r2SCAN+rVV10 predicts that C12H14N2O2S2 (P-1) has an occupation n_2p per C atom of 2.7, a normalized first moment of the occupied C 2p projected density of states about the VBM of -5.16 eV, an occupation n_1s per H atom of 0.7, a normalized first moment of the occupied H 1s projected density of states about the VBM of -5.80 eV, an occupation n_2p per O atom of 4.5 and a normalized first moment of the occupied O 2p projected density of states about the VBM of -4.29 eV.
r²SCAN predicts that rhombohedral CuSi64 (#166) has a Fermi-level DOS projected onto Cu 3d orbitals (per eV per Cu atom) of 0.011 and a Fermi-level DOS projected onto Si 3p orbitals (per eV per Si atom) of 0.054.